Calculated properties

[r²SCAN+rVV10] Hg₃Al₂Sn₆I₁₆Cl₈ (space group No. 2), (0 0 1) slab: semilocal ionisation energy = 7.78 eV, semilocal electron affinity = 5.81 eV
[r²SCAN+rVV10] Mg₂CoAl₃O₈ (space group No. 166), (011̄2) slab (remark: from the mean of two faces 0.4 eV apart): semilocal ionisation energy = 5.50 eV, semilocal electron affinity = 3.28 eV
[r²SCAN+rVV10] Ba₂BeSiO₂N₂ (space group No. 12), (1 0 0) slab: semilocal ionisation energy = 1.46 eV, semilocal electron affinity = -1.86 eV
[r²SCAN+rVV10] Ba₃Sn₂(BO₃)₃Br (space group No. 20), (1 1 0) slab: semilocal ionisation energy = 5.48 eV, semilocal electron affinity = 2.42 eV
[r2SCAN meta-GGA] orthorhombic perovskite SrHfO₃ (space group No. 62), (0 0 1) slab (remark: from the mean of two faces 1.7 eV apart; about 1.9 eV more on a face of like energy): semilocal ionisation energy = 5.23 eV, semilocal electron affinity = 0.44 eV
[r²SCAN+rVV10] Si₂Se₃S (space group No. 5), (1 0 1) slab (remark: about 0.7 eV less on a face of like energy): semilocal ionisation energy = 7.01 eV, semilocal electron affinity = 4.22 eV
[r²SCAN+rVV10] Al2TeO6 (space group P42/mnm), (101) surface: semilocal ionisation energy = 7.38 eV, semilocal electron affinity = 4.28 eV
[r²SCAN+rVV10] Cd₂Zn₂(SH)S₃Br (space group No. 11), (0 0 1) slab: semilocal ionisation energy = 6.93 eV, semilocal electron affinity = 4.74 eV
[r²SCAN+rVV10] CsKPtTe₃ (space group No. 2), (0 0 1) slab (remark: about 0.4 eV more on a face of like energy): semilocal ionisation energy = 2.99 eV, semilocal electron affinity = 2.13 eV
[r²SCAN+rVV10] MgHfN2 (space group I41/amd), (001) surface: semilocal ionisation energy = 4.48 eV, semilocal electron affinity = 3.33 eV
[r²SCAN+rVV10] Na3LuY2(P2S6)3 (space group P1), (0001) surface: semilocal ionisation energy = 7.06 eV, semilocal electron affinity = 4.13 eV
[r²SCAN+rVV10] Ac₂MgSiN₄ (space group No. 152), (101̄2) slab: semilocal ionisation energy = 3.54 eV, semilocal electron affinity = 1.15 eV